With r²SCAN+rVV10, we obtain for the etch step (*O)(*Si)(*SiCl)SiCl + Cl(g) → Si-Cl-Si, with the radical bridging the two atoms whose bond has parted (Cl• breaking the Si-Si dimer bond; O inserted in one of its back bonds) on Cl-terminated Si(100)-(2×1), one Cl per dimer atom (1.18 nm² cell) (remark: its electronic state is in doubt) a length of the new Si-Cl bond in the product of 2.20 Å.